| Formula | Space group | Case | Method | Remark | Substitution energy [eV] |
|---|---|---|---|---|---|
| indium bismuth selenide (In2Bi2Se5) | P-3m1 | Pb-on-In substitution (PbIn), 1 of 14 replaced | PET-MAD-S 1.6+D3(BJ) (machine-learned potential) | - | -0.2 |
| intermetallic K8Na3Tl13 | R-3m | Cs-on-K substitution (CsK) (12-fold site), 1 of 8 replaced | hybrid DFT (HSE06) | doubtful: it includes the strain energy of another functional's geometry | 0.2 |